crystal & system & theory & remark & result \\
\hline
fluorinated monoclinic HfO2(001), with 7.6 bridging F per nm², then modified (added HF: 0.9 per nm²) & recoil ejection of HfF from the surface, kick along the outward normal to the group HfF as a whole, which has 4 Hf-O and 2 Hf-F bonds to the surface and whose Hf lies 1.74 Å below the highest atom, 1.06 nm² cell at 0 K, one trajectory after a recoil of 14.12 eV, the departing fragment being the kicked atoms with any ligands that hung on them, less any that have broken away & r2SCAN molecular dynamics & may be off, as the trajectory didn't conserve energy well & restoring (binding) force on the ejecting fragment at 155.8 fs 0.12 eV/Å; restoring (binding) force on the ejecting fragment at 193.3 fs -0.58 eV/Å; restoring (binding) force on the ejecting fragment at 226.3 fs -0.85 eV/Å; restoring (binding) force on the ejecting fragment at 259.3 fs 1.33 eV/Å; restoring (binding) force on the ejecting fragment at 295.3 fs 1.96 eV/Å; restoring (binding) force on the ejecting fragment at 337.29 fs 0.68 eV/Å \\
(110)-oriented aluminum with 1.1 × 10¹⁴ oxygen atoms/cm² added to its bare surface & recoil ejection of AlO from the surface, outward-normal kick to the whole AlO group incl. shared ligands, 6 Al-Al and 2 O-Al bonds to the surface, Al 0.43 Å below the highest atom, 0.90 nm² cell, 0 K, single trajectory at 6.105 eV recoil, departing fragment = kicked atoms plus ligands still attached, minus any that broke away & r2SCAN molecular dynamics & - & restoring (binding) force on the ejecting fragment at 103.42 fs -1.40 eV/Å; restoring (binding) force on the ejecting fragment at 127.47 fs 1.45 eV/Å; restoring (binding) force on the ejecting fragment at 186.27 fs 0.04 eV/Å \\